DFT results

Formula & Case & Functional & Remark & Result \\
\hline
Si-C oxidation in Si(OSiH$_{3}$)$_{2}$(OH)-CH$_{3}$ (carbon-doped oxide low-k cluster model) by H$_{2}$O$_{2}$ with F⁻, aqueous & 3 further explicit waters, etchant at 1 mol/L, its parts already together, multistep oxidation & ωB97M-V/SMD//B3LYP-D4 & this method missed its lab check; probably too high, as this functional overestimates saddles with a long O-O bond & electronic energy of the second transition state relative to the separated reactants, C-O forms, Si-C breaks, O-O breaks and H transfer 88.7 kJ/mol \\
aqueous cleavage of the Si-O bond of Si(OSiH3)2(O⁻)-OSiH3 (a cluster model of SiO2 in an alkali) by F⁻ & 3 further explicit waters, etchant at 1 mol/L, associative path & ωB97M-V/SMD//B3LYP-D4 & this method missed its lab check; a structure keeps a stray imaginary mode; continuum solvation is poor at so high a charge & electronic energy of the second transition state relative to the separated reactants (Si-O forms and Si-O breaks) -2.1 kJ/mol \\